DFT results

Within DFT (r2SCAN), Ru2TiSi [Fm-3m] is found to have a computed smallest direct gap of 0.70 eV.
Bi14O20(SO4) [Cm] was studied in hybrid DFT (HSE06), where its computed smallest direct gap equals 3.95 eV and its computed fundamental gap including spin–orbit effects equals 3.56 eV.
Ca3ZnAl4O10 [Pca21] was studied in hybrid DFT (HSE06), where its computed smallest direct gap equals 5.38 eV.
silver zinc tin sulfide [I-42m] was studied in hybrid DFT (HSE06), where its computed smallest direct gap equals 1.35 eV and its computed fundamental gap including spin–orbit effects equals 1.34 eV.
Within hybrid DFT (HSE06), MgZn3Se4 [I-42m] is found to have a computed smallest direct gap of 2.62 eV, a computed fundamental gap including spin–orbit effects of 2.48 eV, a ρ_calc of 4.65 g cm⁻³ and a ΔE vs. competing phases of 10 meV atom⁻¹.
Tl2HgSiSe4 [I-42m] was studied in hybrid DFT (HSE06), where its computed smallest direct gap equals 1.33 eV and its computed fundamental gap including spin–orbit effects equals 1.11 eV.
ZnTeO4 [P2/c] was studied in r2SCANh, where its computed smallest direct gap equals 2.94 eV, its computed fundamental gap including spin–orbit effects equals 2.58 eV, its ρ_calc equals 6.44 g cm⁻³ and its ΔE vs. competing phases equals -18 meV atom⁻¹.
Within r2SCAN+U, Rb2ZrV2O8 [P-3] is found to have a computed smallest direct gap of 3.92 eV and a computed fundamental gap including spin–orbit effects of 3.79 eV.